First-principles data

In2BAs3 (P3m1), under +3% of biaxial strain in the (0001) plane (on the ordered crystal's own axes) by WC → electronic DOS in a window of about ±0.4 eV centered on the Fermi energy 0.076 states/eV per atom
Ti3CN2 (P-3m1), neutral Ti vacancy (next to 3 C and 3 N), 24-atom cell by r2SCAN → electronic DOS in a window of about ±0.4 eV centered on the Fermi energy 0.236 states/eV per atom
V$_{3}$Ti$_{5}$Si$_{8}$ (Cmmm), neutral $\mathrm{Va_{Ti}}$ (site 1 of 3), 32 atoms per supercell by SCAN → electronic DOS in a window of about ±0.4 eV centered on the Fermi energy 0.626 states/eV per atom
MoTaS$_{2}$Se$_{2}$ (P-6m2), neutral $\mathrm{Se_{Ta}}$, 24 atoms per supercell by PBE+D3(BJ) (remark: doubtful) → electronic DOS in a window of about ±0.4 eV centered on the Fermi energy 0.233 states/eV per atom